DFT results

When Ag2O9W2Zn2 in P-3c1 is calculated with HSE, the magnetic moment per atom is 0.00 μB per atom.